crystal & case & functional & remark & quadrupole coupling C_Q of ¹⁷O [MHz] \\
\hline
low-density a-InGaZnO$_4$ model with ρ = 4.75 g·cm⁻³ & O atom (bonded to 3 Ga at 1.89 to 1.92 Å), melt-quench model no. 8, without defects & r2SCAN with semicore states & such values missed their lab check; a learned potential made the glass & 6.30 \\